DFT results

Within HSE06, Tl replacing Al in Zr3In2Al (space group P4/mmm, tetragonal) (1/4 substitution) (remark: doubtful: it includes the strain energy of another functional's geometry) is found to have a ΔE_sub of 0.85 eV.
The (100) face of Ti2Ag (space group I4/mmm, tetragonal) (t_film = 7.3 Å) was studied in r2SCAN, where its nearest-neighbor distance averaged over all atoms equals 2.758 Å, its distance between the top and bottom atomic planes of the slab equals 5.844 Å and its separation of the closest pair of atoms equals 2.667 Å.
Sc2Ni2BiSb (space group R3m) was studied in LDA (remark: doubtful: it includes the strain energy of another functional's geometry), where its E_f equals -0.81 eV atom⁻¹.
The (10-10) face of FeGa2Al6 (space group P-62m, hexagonal) (t_film = 18.2 Å) was studied in r2SCAN, where its electronic density of states near the Fermi level (within about 0.2 eV) equals 0.272 states/eV per atom, its spin polarisation near the Fermi level equals 8.10 % and its maximum site-projected spin moment equals 1.241 Bohr magnetons.